First-principles data

Crystal, Space group, Method, Formation energy [eV atom⁻¹]
NiBe2, I4/mmm, DFT-r2SCAN, -0.3
Ca5Sb3, P63/mcm, DFT-PBE, -1.0
Li2Mg2Mn3As4, I-42m, DFT-r2SCAN, -0.7
LuRh2B2, Fddd, DFT-r2SCAN, -0.7
Na3YBr6 (sodium yttrium bromide), P-31c, DFT-PBE, -1.7
Mg3MnTe4, Amm2, r²SCAN+rVV10, -0.9
Al2BAs3, Cmc2_1, HSEsol, -0.3
Ti7B10N2, R-3m, DFT-PBE, -1.2
Mo3O8, Cmmm, DFT-r2SCAN, -2.1
Be(BF4)F, Pnma, DFT-r2SCAN, -3.2
Li3Be2O2F3, P-3m1, DFT-r2SCAN, -3.1
CuNbO3, C2/m, r²SCANh, -2.2
CoBrCl, Pmn2_1, DFT-r2SCAN, -0.8
FeWCl6, Cc, r²SCAN+U+rVV10, -1.1
W7Co4B7Te2, Cm, r²SCAN+rVV10, -0.2
LiZnAl3P4, P-43m, r²SCANh, -0.7